Simulation summary

[DD-PBE0] an O vacancy in amorphous Ga-Zn oxide (Ga:Zn = 2:1), 168-atom sample no. 3 (remark: a learned potential made the glass; not checked against measurements): transition level below conduction band (+2/0, between each charge's most stable site) = 0.61 eV
[DFT (r2SCAN)] interstitial O in amorphous In-Zn-O with an In/Zn atomic ratio of 1/1, at a site where it rests at charge 0 as a peroxide ion, with O bonded to Zn at 1.94 Å, In at 2.22 Å, Zn at 2.38 Å, and O bonded to Zn at 1.95 Å, In at 2.28 Å, Zn at 2.47 Å (remark: a learned potential made the glass; not checked against measurements, and a related check on crystals missed; a single hole may be bound too weakly; one site in one model): transition level below conduction band (0/-1) = 0.36 eV, transition level below conduction band (-1/-2) = 0.41 eV, transition level above valence band (0/-1) = 0.53 eV, transition level above valence band (-1/-2) = 0.48 eV
[DFT (r2SCAN)] N-for-O substitution in amorphous In-Ga oxide with 1 In to every 2 Ga, original local environment of the O site: 2 Ga at 1.85 and 2.21 Å, 2 In at 2.12 and 2.19 Å (remark: a learned potential made the glass; not checked against measurements, and a related check on crystals missed; a single hole may be bound too weakly; one site in one model; a lower form of another sort isn't counted): transition level below conduction band (+1/0) = -0.02 eV, transition level above valence band (+1/0) = 1.85 eV
[hybrid DFT (HSE06)] an interstitial O2 molecule in amorphous InGaZnO4 (cooled at 270 K/ps), at a site beside a void where it rests at charge 0 as a triplet O2 molecule, with O bonded to In at 2.60 Å, and O bonded to Zn at 2.37 Å (remark: a learned potential made the glass; not checked against measurements, and a related check on crystals missed; one site in one model): transition level below conduction band (0/-2) = 0.81 eV, transition level below conduction band (0/-1) = 1.05 eV, transition level below conduction band (-1/-2) = 0.58 eV
[HISS] O interstitial in amorphous In-Ga-Zn-O (In:Ga:Zn = 1:3:6), at a site where it rests at charge 0 as a peroxide ion, with O bonded to Ga at 1.94 Å, Ga at 1.97 Å, Zn at 2.35 Å, and O bonded to Zn at 2.06 Å, Zn at 2.32 Å, Zn at 2.49 Å (remark: a learned potential made the glass; not checked against measurements, and a related check on crystals missed; a single hole may be bound too weakly; one site in one model; a lower form of another sort isn't counted): transition level below conduction band (0/-1) = 1.42 eV, transition level below conduction band (-1/-2) = 2.14 eV, transition level above valence band (0/-1) = 1.81 eV, transition level above valence band (-1/-2) = 1.09 eV
[HSE06 (relaxed in HSE06)] an O vacancy in amorphous In-Ga-Zn oxide (In:Ga:Zn = 1:4:1), 174-atom sample no. 5 (remark: a learned potential made the glass; not checked against measurements; the RPA puts such levels lower in energy): transition level below conduction band (+2/0, between each charge's most stable site) = 0.26 eV
[dielectric-dependent range-separated hybrid r²SCAN] h-BN (monolayer, free-standing), defect: Se_N (remark: the conduction band edge is a weakly bound state; such values missed their lab check): transition level below conduction band (+1/0) = 3.40 eV, transition level below conduction band (0/-1) = 1.93 eV
[DFT (r2SCAN)] substitutional N at the O site in a-InGaZnO with In:Ga:Zn = 3:1:1, at an O site with original In–O bond lengths of 2.12, 2.24, 2.34 and 2.37 Å (remark: a learned potential made the glass; not checked against measurements, and a related check on crystals missed; a single hole may be bound too weakly; one site in one model; includes a lasting rearrangement of the glass): transition level below conduction band (+1/0) = 0.08 eV, transition level above valence band (+1/0) = 1.06 eV
[HISS] interstitial H in amorphous In-Ga-Zn oxide (In:Ga:Zn = 2:1:3), mean over sites (remark: a learned potential made the glass; not checked against measurements; some of its traps are shallow in r2SCAN, and may ionise in a larger cell): transition level below conduction band (+1/-1) = -0.48 eV, transition level below conduction band (+1/-1, after any downhill hop at each charge) = -0.47 eV
[DD-PBE0] F-for-O substitution in amorphous In-Zn oxide with 1 In to every 2 Zn, at an O site with original bond lengths of 1.92, 1.99 and 2.08 Å (Zn–O) and 2.10 Å (In–O) (remark: a learned potential made the glass; not checked against measurements; one site in one model; a lower form of another sort isn't counted): transition level below conduction band (+1/-1) = -0.65 eV
[DD-PBE0] interstitial H in amorphous In-Ga-Zn oxide (In:Ga:Zn = 10:1:1), 177-atom sample no. 4 (remark: a learned potential made the glass; not checked against measurements): transition level below conduction band (+1/-1, between each charge's most stable site, counting only the hydride at -1) = -0.85 eV, transition level below conduction band (+1/-1, between each charge's most stable site) = -0.64 eV
[hybrid DFT (HSE06)] N-for-O substitution in amorphous Ga-Zn oxide with 5 Ga to every 1 Zn, in place of an O atom that had two Ga neighbors at 1.84 and 1.86 Å and one Zn neighbor at 2.03 Å (remark: a learned potential made the glass; not checked against measurements, and a related check on crystals missed; a single hole may be bound too weakly; one site in one model): transition level below conduction band (+1/0) = 1.78 eV, transition level below conduction band (0/-1) = 1.66 eV, transition level above valence band (+1/0) = 1.85 eV, transition level above valence band (0/-1) = 1.97 eV